Simulation summary

Within r2SCAN, Dy3Ir3Ga8 [Immm] is found to have a density of 10.79 g/cm3, an energy relative to competing phases of 57 meV/atom and an electronic density of states at the Fermi level N(E$_F$) of 0.43 per eV per atom.